Simulation summary

* [Ti(C7H4O3)(OH)4]²⁻(aq), octahedral, singlet, ligand bound by 1 carboxyl O and 1 phenolic O; ligand, in any protonation state: salicylate: ωB97M-V/SMD//B3LYP-D4 with no outer waters HOMO energy -8.118 eV, LUMO energy (may be a diffuse state) 0.779 eV, continuum solvation energy -814.4 kJ/mol, dipole moment (about the center of mass) 9.63 D
* zinc-blende BN, N antisite on the B site (N(B)), charge 0, C3v symmetry, atom: the defect's N, with 3 N as neighbours: RPBE at r²SCAN's lattice single-atom (Einstein) wavenumber (stiffest axis, with all other atoms held) 973 cm-1
* the aqueous cleavage of the Si-O bond of Si(OSiH3)3-OH (a cluster model of SiO2) by water (helped by ethylenediamine), 3 further explicit waters, etchant at 1 mol/L, associative path: r²SCAN-D4/SMD//B3LYP-D4 (remark: this method missed its lab check; in ωB97M-V/SMD it lies below a neighboring minimum, so is no barrier from that side) Gibbs energy of the second transition state relative to the separated reactants (H transfer, 25 °C) 25.9 kJ/mol
* the reaction cyclo[CCCH2CH2CCCH2CH]* → cyclo[CCCH2CH2CCCHCH]* + H* on Ir(100): RPBE//rev-vdW-DF2 activation barrier from the adsorbed reactant 1.17 eV
* O vacancy in amorphous In–Ga–O with a cation ratio In:Ga of 1:2, EF at CBM, ½O2 as reference state, 180-atom structure no. 4: HSE06 (relaxed in HSE06) (remark: a learned potential made the glass; not checked against measurements) formation energy at the most stable site (charge +2) 2.25 eV
* Ti3SiC2 in P63/mmc, Ca diffusing by the vacancy mechanism, substitutional on the Si site, paired with V_Si: r²SCAN (remark: this method missed its lab check; diffusion in real samples may be far faster) activation energy of diffusion with equilibrium vacancies (against bulk Si) 3.02 eV
* a-InGaZnO (In:Ga:Zn = 2:3:1), O atom (bonded to 1 In, 1 Ga and 1 Zn; 2.82 Å from the defect) at an O vacancy holding one H (charge -1; as H on metal; the missing O was bonded to 3 In; nearest metals In at 1.8 Å, In at 2.3 Å, In at 2.5 Å, Zn at 2.9 Å and Ga at 3.0 Å): HSE06 on r²SCAN geometries (remark: such values missed their lab check; a learned potential made the glass; metals trap two of the electrons, and in HSE06 such forms are almost never as stable as charge +1) quadrupole coupling C_Q of ¹⁷O 3.12 MHz
* clean TiN(100), ordered monolayer of the thiol C11H22S (R-SH → RS* + ½ H2, R = undec-10-enyl), coverage 4.48 molecules nm⁻², 2 per surface cell: optB88-vdW on rev-vdW-DF2 geometries (remark: not checked against measurements) reaction energy per molecule (from the uncoated surface and the gas, negative if favourable) -2.43 eV
* a-InGaZnO4 cooled at a rate of 3 × 10¹² K/s, interstitial H (charge -1): r²SCAN (remark: not checked against measurements; a learned potential made the glass; with the core hole its sign may differ; most sites include a lasting rearrangement of the glass; most sites probably have a lower form) scatter (1σ) of the initial-state O 1s binding-energy shift (among 31 sites, each averaged over the O within 4 Å of the defect, relative to the same atoms without it) 0.10 eV
* monoclinic ZrO2 in P21/c, Cl on O's site next to interstitial F, charge -1, spin 1/2, on the O site with 3 Zr at a mean 2.09 Å, about C1 symmetry, nucleus: O with 4 Zr at 2.13 to 2.23 Å, 2.17 Å from the atom with the most spin: r²SCAN on HSE06 geometries (remark: in a test radical the isotropic part was over 25% off the all-electron value) isotropic ¹⁷O hyperfine coupling a -1.35 MHz, axial ¹⁷O hyperfine coupling b (A∥ = a + 2b) -2.74 MHz
* reaction Mo((CH3)3CN)(N(CH3)2)2* → Mo(N(CH3)2)2* + (CH3)3CN* on Mo/Si-terminated tetragonal MoSi2(110): RPBE//rev-vdW-DF2 (remark: this method puts whole depositions too far uphill) reaction energy (each species adsorbed separately) -0.47 eV
* amorphous In-Zn oxide (In:Zn = 1:1), O atom (bonded to 4 In; 3.60 Å from the defect) at interstitial H (charge -1; as a hydroxyl; nearest metals In at 2.6 Å, In at 2.7 Å, In at 3.2 Å, In at 3.2 Å and In at 3.4 Å): LAK on r²SCAN geometries (remark: such values missed their lab check; a learned potential made the glass; it may ionize in a larger cell; metals trap two of the electrons, and in HSE06 such forms are almost never as stable as charge +1) quadrupole coupling C_Q of ¹⁷O 3.24 MHz
* m-HfO2, In-Ta pair (In(Hf)–Ta(Hf)), charge +1, spin 1/2, about C1 symmetry, nucleus: O with 3 Hf at 2.04 to 2.19 Å, 2.7 Å from the atom with the most spin: r²SCAN on HSE06 geometries (remark: the sign means little, as η is near 1) quadrupole coupling eQVzz/h of ¹⁷O -1.77 MHz
* CH3CH(CH3)OH* → CH3C(CH3)OH* + H* on Mo(110), 1.1 C6H5CH3 per nm² precoverage, periodic surface cell of 1.75 square nanometres: rev-vdW-DF2 C-H distance in the transition state (breaking bond) 1.51 Å, magnitude of the transition state's imaginary frequency (rigid slab) 1057 cm-1, net Bader charge on the adsorbate in the transition state -0.41 e, zero-point correction to the forward barrier -0.18 eV
* reaction AlH3(N(CH3)3)* → AlH2(N(CH3)3)* + H* on Ru(0001) precovered with 1.3 hfac per nm², 1.59 nm² cell, hfac: hexafluoroacetylacetonate: optB88-vdW//rev-vdW-DF2 (remark: the same calculation in rev-vdW-DF2 missed its lab check on clean surfaces' barriers; it may split as it lands) activation barrier from the adsorbed reactant 0.10 eV
* pristine InAs(110), surface As atom (bonded to 3 In, and to Hf of the adsorbate; 0.2 Å below the adsorbate-free surface's top heavy atom) beside the adsorbed product of the step Hf(NMe2)4 → Hf(NMe2)3* + NMe2*, surface coverage 0.64 nm⁻²: r²SCAN+rVV10 (remark: the product may have lower forms) shortest bond length As-In 2.61 Å, longest bond length As-In 2.72 Å, bond length As-Hf (to the adsorbate) 2.73 Å
* α-cristobalite SiO2(101) surface with 4.9 single silanol groups per nm², C atom (in CH3O3Zn; bonded to 3 H and O) of the adsorbed product of the step O-ZnMe* + O3 → O-Zn(OOOMe)* (earlier: ZnMe2 binds at O-H and loses Me as CH4), surface coverage 0.61 nm⁻²: r²SCAN ΔSCF on r²SCAN+rVV10 geometries (remark: not checked against measurements; the product may have lower forms) core-level C 1s binding-energy shift (relative to C bonded to 3 H and Zn in gaseous ZnMe2) 2.92 eV, initial-state part of the C 1s shift (relative to C bonded to 3 H and Zn in gaseous ZnMe2) 2.95 eV, final-state (screening) part of the C 1s shift (relative to C bonded to 3 H and Zn in gaseous ZnMe2) -0.03 eV
* Ti2AlC in P63/mmc, Ir on Al's site: r²SCAN (remark: not checked against measurements) solution energy (against bulk Ir and bulk Al) 0.45 eV
* a-InGaZnO (In:Ga:Zn = 5:1:3), Zn atom (bonded to 4 O; 3.01 Å from the defect) at interstitial H (charge -1; as a hydroxyl; nearest metals Zn at 2.3 Å, In at 2.6 Å, Ga at 2.8 Å, In at 2.9 Å and Zn at 3.0 Å): HSE06 on r²SCAN geometries (remark: such values missed their lab check; a learned potential made the glass; it may ionize in a larger cell; metals trap two of the electrons, and in HSE06 such forms are almost never as stable as charge +1) quadrupole coupling C_Q of ⁶⁷Zn -21.1 MHz
* Ta(NtBu)(NEt2)3 adsorbed on hydroxylated rutile SnO2(110), with 4.7 terminal OH and 4.7 bridging OH per nm², molecular adsorption, coverage 0.58 nm⁻²: HSE06-D3//r²SCAN+rVV10 (remark: not checked against measurements; the gap nearly closes, so it's sensitive to the cell and method; depends on the slab's thickness; at best metastable, as a reacted form is lower in r2SCAN+rVV10) adsorption energy (negative if bound) -1.22 eV
* amorphous indium zinc oxide with an atomic In:Zn ratio of 1:5, O atom (bonded to 4 Zn; 3.17 Å from the defect) at an O vacancy holding one H (charge -1; as H on metal; the missing O was bonded to 4 Zn; nearest metals Zn at 1.7 Å, Zn at 1.8 Å, Zn at 1.9 Å, Zn at 2.1 Å and Zn at 3.2 Å): r²SCAN (remark: such values missed their lab check; a learned potential made the glass; it may ionize in a larger cell; metals trap two of the electrons, and in HSE06 such forms are almost never as stable as charge +1; the sign means little, as η is near 1) quadrupole coupling C_Q of ¹⁷O -1.50 MHz, field-gradient asymmetry η 0.93
* amorphous Ga-Zn oxide (Ga:Zn = 1:5), Zn atom (with a share of the trapped electrons; neighbours O at 1.94, 2.02 and 2.06 Å; nearest metal Zn at 2.38 Å; 2.4 Å from the defect) at interstitial H (charge -1; as a hydroxyl; nearest metals Zn at 2.3 Å, Zn at 2.3 Å, Zn at 2.4 Å, Zn at 2.4 Å and Zn at 2.5 Å): r²SCAN (remark: not checked against measurements; a learned potential made the glass; it may ionize in a larger cell; metals trap two of the electrons, and in HSE06 such forms are almost never as stable as charge +1; includes a lasting rearrangement of the glass; without the cell's charged background, about 0.2 eV higher per unit of positive charge; with the core hole its sign may differ) initial-state Zn 1s binding-energy shift (relative to its element's mean in the defect-free film) 0.23 eV, initial-state Zn 1s binding-energy shift (relative to the same atom without the defect) 0.44 eV
* thermal ALD of ScSi on Sc/Si-terminated ScSi(010) (axes c < a < b) from Sc(Me-amd)Cp2, then SiH2Cl2, doses: 10 Pa for 2 s then 100 Pa for 10 s, with 5 s purges, Me-amd: N,N'-dimethylacetamidinate: a mean-field microkinetic model on rev-vdW-DF2 (worse than guessing on published processes) (remark: this model missed its lab check; the model has no silicide that is richer in Si; the precursor already loosens a ligand as it lands; the model has no sink for the precursor's carbon, so any that stays limits growth; no growth of ScSi, with solid SiC favoured; that may be false, as this functional puts deposition too far uphill) net Sc growth per cycle (100 °C) 0.00 atoms/nm², net Sc growth per cycle (200 °C) 0.00 atoms/nm², net Sc growth per cycle (300 °C) 0.0050 atoms/nm², net Sc growth per cycle (400 °C) 0.00 atoms/nm²
* the aqueous equilibrium [Cr(C2H8NO)(OH)(H2O)4]³⁺ ⇌ [Cr(C2H6NO)(H2O)4]²⁺ + H2O + H⁺, ligand, in any protonation state: ethanolamine: ωB97M-V/C-PCM//B3LYP-D4 with no outer waters and a literature proton hydration energy (remark: the same calculation in ωB97M-V/SMD missed its lab check) pKa at 25 °C -8.2